RbWO₃ [Pm3̄m]; DFT (PBEsol); rigidity modulus 139 GPa; Young's modulus 344 GPa
SrHf₂₀S₁₂ [P2/m]; r2SCAN meta-GGA; rigidity modulus 71 GPa; Young's modulus 176 GPa
CdOsO₄ [Cmmm]; r2SCAN meta-GGA; rigidity modulus 53 GPa; Young's modulus 143 GPa
NiPtO₃ [P2₁/c]; r2SCAN+U; rigidity modulus 97 GPa; Young's modulus 253 GPa
BaSrZr₂Nb₂Ge₂O₂ [P4/nmm]; r2SCAN meta-GGA; rigidity modulus 54 GPa; Young's modulus 140 GPa
HgIn₃₁O₄₈ [P1̄]; r2SCAN meta-GGA; rigidity modulus 62 GPa; Young's modulus 165 GPa
Ni₄O₂(OH)₃F [P2/m]; r2SCAN+U; rigidity modulus 52 GPa; Young's modulus 132 GPa
ScPd₄Cd₃ [I4/mmm]; r2SCAN meta-GGA; rigidity modulus 51 GPa; Young's modulus 135 GPa
BaLaNi₄In₄ [P2/m]; DFT (PBEsol); rigidity modulus 29 GPa; Young's modulus 75 GPa
Mn₅Sc₃Ti₄O₁₆ [P2/m]; r2SCAN meta-GGA; rigidity modulus 58 GPa; Young's modulus 155 GPa
Ti₄Au₂SiC₂ [R3m]; r2SCAN meta-GGA; rigidity modulus 84 GPa; Young's modulus 214 GPa
NaSc₂S₃ [P6₃/mmc]; r2SCAN meta-GGA; rigidity modulus 39 GPa; Young's modulus 98 GPa
LiIrPd₃CdZn₂ [Cmme]; r2SCAN meta-GGA; rigidity modulus 57 GPa; Young's modulus 152 GPa
Sc₇PtSb₃Te₃ [R3]; r2SCAN meta-GGA; rigidity modulus 37 GPa; Young's modulus 94 GPa
Nd₅NiBi₂ [Pbam]; r2SCAN meta-GGA; rigidity modulus 27 GPa; Young's modulus 70 GPa
AsO (arsenic monoxide) [P3m1]; r2SCAN meta-GGA; rigidity modulus 2 GPa; Young's modulus 5 GPa